Q: What does HSE06 on r2SCAN+rVV10 geometries give for monoclinic (P21/c) Hf0.5Zr0.5O2 with La on 6.25% of the cation sites and F on 3.12% of the anion sites (stress-free, one quasi-random Hf15Zr15La2O62F2 cell) (remark: not checked against measurements)?
A: The calculated VBM–CBM gap (counting any defect levels) is 5.5 eV.